Computed values

substitutional S at the Al site of the Σ5 (310)[001] symmetric tilt grain boundary in CsCl-type IrAl, areal solute density 1/0.85 nm⁻² by r2SCAN meta-GGA (remark: not checked against measurements; the solute relaxes over 1 Å off that site) -> segregation energy from a substitutional site in bulk IrAl (negative if bound) (most stable site) -2.57 eV